Computed values

compound	space group	theory	volume [Å³ per atom]
trigonal MnGeTeO$_{6}$	No. 149	r2SCAN+U+rVV10	13.2
trigonal Sn$_{3}$NbTe$_{5}$	No. 143	r2SCAN+rVV10	31.6
SrTh2H6	P-3m1	r2SCAN meta-GGA	14.4
monoclinic K$_{2}$Cd$_{4}$MnO$_{4}$(ClO$_{4}$)(OH)$_{8}$	No. 4	r2SCAN meta-GGA	12.5